DFT results

Within DFT (PBEsol), orthorhombic NbZrHf$_{2}$N$_{4}$ (Cmmm) (uniaxially strained by -1.5% along [001]) is found to have a density of states within about 0.2 eV of the Fermi level of 0.351 states/eV per atom, an energy relative to the unstrained cell of 2.953 meV/atom and a uniaxial stress, positive in tension of -5.648 GPa.
Within WC, tetragonal AlRuLa$_{2}$O$_{6}$ (P4/mmm) is found to have a density of states within about 0.2 eV of the Fermi level of 0.312 states/eV per atom, a spin polarisation near the Fermi level of -21.80 % and a largest spin moment on one atom of 0.363 μB.